{"compound": "wurtzite AlN", "space_group": "P63mc", "system": "Ge on Al's site next to Hf on Al's site, charge -1, spin 1/2, about Cs symmetry, nucleus: Al with 4 N at 1.88 to 1.90 Å, 5.3 Å from the atom with the most spin, mean of 2 alike", "method": "DD-PBE0 on HSE06 geometries", "remark": "the isotropic part lacks core polarization", "a_iso(²⁷Al) [MHz]": 10.1, "²⁷Al dipolar hyperfine coupling b (A∥ = a_iso + 2b) [MHz]": 0.73}
{"compound": "corundum (aluminium oxide)", "system": "Ga_Al-Zr_Al, charge 0, spin 1/2, about C1 symmetry, nucleus: Al with 6 O at 1.80 to 2.00 Å, 3.25 Å from the atom with the most spin", "method": "PBEsol on HSE06 geometries", "remark": "this charge is never the stable one; the isotropic part lacks core polarization", "a_iso(²⁷Al) [MHz]": 15.8, "²⁷Al dipolar hyperfine coupling b (A∥ = a_iso + 2b) [MHz]": 0.79}